Simulation summary

r²SCAN predicts that intermetallic Ni3Pd2Cu (C2/m) has an average Bader volume of Ni of 10.8 Å^3, an average Bader volume of Pd of 15.1 Å^3 and an average Bader volume of Cu of 11.1 Å^3. r²SCAN gives Sc5IrZn4 (P4/mmm) an average Bader volume of Sc of 11.6 Å^3, an average Bader volume of Ir of 26.7 Å^3 and an average Bader volume of Zn of 23.9 Å^3. r²SCAN predicts that the sodium iridium hydride Na3IrH6 (Pnma) has an average Bader volume of Na of 9.7 Å^3, an average Bader volume of Ir of 21.5 Å^3 and an average Bader volume of H of 10.7 Å^3. r2SCAN+rVV10 gives C8H16O6S4Sn (C2/c) an average Bader volume of Sn of 11.8 Å^3, an average Bader volume of H of 5.9 Å^3, an average Bader volume of C of 9.2 Å^3, an average Bader volume of O of 16.6 Å^3 and an average Bader volume of S of 23.0 Å^3. r²SCAN predicts that the potassium copper palladium oxide KCuPdO2 (Imma) has an average Bader volume of K of 20.8 Å^3, an average Bader volume of Cu of 18.5 Å^3, an average Bader volume of Pd of 18.6 Å^3 and an average Bader volume of O of 13.0 Å^3. r²SCAN gives intermetallic HfPdAg (I4mm) an average Bader volume of Hf of 13.6 Å^3, an average Bader volume of Pd of 20.0 Å^3 and an average Bader volume of Ag of 19.1 Å^3. r²SCAN predicts that the lanthanum platinum indium silicide La2Pt4InSi3 (P-4m2) has an average Bader volume of La of 20.5 Å^3, an average Bader volume of Pt of 23.6 Å^3, an average Bader volume of In of 16.8 Å^3 and an average Bader volume of Si of 13.7 Å^3. r²SCAN gives the beryllium oxide BeO (P6_3/m) an average Bader volume of Be of 1.4 Å^3 and an average Bader volume of O of 14.7 Å^3.